Computed values

crystal	space group	theory	result
cubic ordered Mg₀.₅Zn₀.₅Co₂S₄	F4̄3m, cubic	DFT (r2SCAN)	volume per atom 16.2 Å³/atom
monoclinic Cs₂GeOS₂	C2/m, monoclinic	r2SCAN+rVV10	volume per atom 30.5 Å³/atom
monoclinic C₁₃H₁₂N₄O₄	P2₁, monoclinic	r2SCAN+rVV10	electron m* (∥ a) 3.7 m₀
triclinic Pb₂RhF₈	P1̄, triclinic	DFT (r2SCAN)	nearest-neighbour Rh–F distance 1.88 Å; nearest-neighbour Pb–F distance 2.35 Å